r2SCAN run on CaPd3B (P21/m) finished: unscreened Drude plasma energy = 3.85 eV, smallest principal value of unscreened ħω_p = 2.97 eV, solar absorptance α_s (opaque) = 45 %, light transmittance τ_v of a 10 nm layer = 26 %, energy width ΔE of the hyperbolic window = 0.00 eV, average imaginary part of the interband relative permittivity (800–2500 nm) = 27
r2SCAN run on Sc3Ni2Ga7 (Cmmm) finished: unscreened Drude plasma energy = 4.26 eV, smallest principal value of unscreened ħω_p = 2.81 eV, first (lowest) plasmon energy = 14.51 eV, plasmonic FOM (−Re ε/Im ε) at 633 nm = 0.13, solar absorptance α_s (opaque) = 41 %, light transmittance τ_v of a 10 nm layer = 27 %
r2SCAN run on orthorhombic AgAl5 (Pmmm) finished: unscreened Drude plasma energy = 9.63 eV, smallest principal value of unscreened ħω_p = 8.67 eV, first (lowest) plasmon energy = 15.62 eV, plasmonic FOM (−Re ε/Im ε) at 633 nm = 1.3, solar absorptance α_s (opaque) = 14 %, light transmittance τ_v of a 10 nm layer = 10 %
r2SCAN run on monoclinic YPdGe3 (P2/m) finished: unscreened Drude plasma energy = 3.96 eV, smallest principal value of unscreened ħω_p = 2.32 eV, first (lowest) plasmon energy = 15.41 eV, solar absorptance α_s (opaque) = 43 %, light transmittance τ_v of a 10 nm layer = 23 %, energy width ΔE of the hyperbolic window = 0.00 eV